Simulation summary

optB88-vdW//rev-vdW-DF2 predicts that CN on Rh(100) (remark: the same calculation in rev-vdW-DF2 missed its lab check) has a formation energy (against CH4(g), NH3(g) and H2(g)) of 1.44 eV.